bare Rh(111), ordered monolayer of the phosphonic acid C6H7O3P (R-PO(OH)2 → RPO3H* + ½ H2, R = phenyl) by BEEF-vdW on rev-vdW-DF2 geometries (remark: this kind of calculation missed its lab check) -> packing density with the lowest energy per molecule (out of 3.22, 4.02 and 4.6) 4.02 molecules/nm²
pristine RuAl(110), ordered monolayer of the thiol C11H24OS (R-SH → RS* + ½ H2, R = 11-hydroxyundecyl) by rev-vdW-DF2 (remark: this kind of calculation missed its lab check; r2SCAN+rVV10's magnetism here may be an artefact) -> packing density with the lowest energy per molecule (out of 3.19, 3.99 and 5.32) 3.99 molecules/nm²